Q: What does r2SCAN+rVV10 give for a free-standing (111) film of 10 cation layers cut from polar orthorhombic (Pca21) HfO2 (polar axis c, with 1 × (OH⁻ added on the positive face and H⁺ added on the negative face) per 45 Å² cell) (remark: not checked against measurements)?
A: The interlayer relaxation between cation layers 7 and 8 relative to the bulk (numbered from the positive polar surface) is 0.0 %, the interlayer relaxation between cation layers 8 and 9 relative to the bulk (numbered from the positive polar surface) is 0.1 % and the interlayer relaxation between cation layers 9 and 10 relative to the bulk (numbered from the positive polar surface) is -0.4 %.